Na$_{4}$MoN$_{2}$SO in P1 | DFT-HSE06 (remark: doubtful: the cell and its end members may not have kept one structure) | mixing enthalpy with respect to P$\bar{1}$ Na$_{4}$MoN$_{2}$O$_{2}$ and P$\bar{1}$ Na$_{4}$MoN$_{2}$S$_{2}$: 8.536 meV atom⁻¹